## amorphous form of InGaZnO4, Ga atom (bonded to 4 O; 3.48 Å from the defect) at interstitial H (charge -1; as H on metal; nearest metals Zn at 1.7 Å, Ga at 1.9 Å, In at 3.0 Å, In at 3.3 Å and Zn at 3.4 Å)
LAK on r2SCAN geometries results
remark: such values missed their lab check; a learned potential made the glass; usually not the lowest form at this charge
C_Q(⁷¹Ga): -18.7 MHz